| formula | system | method | remark | result |
|---|---|---|---|---|
| initially unpassivated cubic TaN(100) with oxygen adsorbed to an areal density of 10.4 atoms/nm² | surface unit cell of 0.77 nm² | r2SCAN+rVV10 | a rebuilt layer, which a real surface needn't reach; from a provisional projection; r2SCAN+rVV10's magnetism here may be an artefact; the slab may be too thin; the starting surface has a lower form | mean ICOHP of the intact back bonds to N before the modification (lifted surface Ta bonded to 3 O of the added atoms) -3.90 eV; mean ICOHP of the intact back bonds to N after the modification (lifted surface Ta bonded to 3 O of the added atoms) -4.01 eV |
| a rearranged form of amorphous Si3N4 with NH2 and NH, after adsorbing 1.7 HCl per nm² | 1.16 nm² cell | r2SCAN+rVV10 | a rebuilt layer, which a real surface needn't reach; from a provisional projection; one patch of a glass that a learned potential made | mean ICOHP of the intact back bonds to N before the modification (surface Si bonded to 1 Cl of the added atoms) -8.21 eV; mean ICOHP of the intact back bonds to N after the modification (surface Si bonded to 1 Cl of the added atoms) -8.34 eV |
| Br-covered TiN(100) at a coverage of 5.6 Br atoms/nm², starting from the clean surface | surface unit cell of 0.71 nm² | r2SCAN+rVV10 | from a provisional projection | mean ICOHP of the intact back bonds to N before the modification (surface Ti bonded to 1 Br of the added atoms) -3.52 eV; mean ICOHP of the intact back bonds to N after the modification (surface Ti bonded to 1 Br of the added atoms) -3.06 eV |
| AlN(10-10), with one NH2 on each top Al and one H on each top N, after replacing 6.5 NH2 per nm² by Cl | surface unit cell of 0.93 nm² | r2SCAN+rVV10 | from a provisional projection | mean ICOHP of the intact back bonds to N before the modification (surface Al bonded to 1 Cl of the added atoms) -5.41 eV; mean ICOHP of the intact back bonds to N after the modification (surface Al bonded to 1 Cl of the added atoms) -5.33 eV |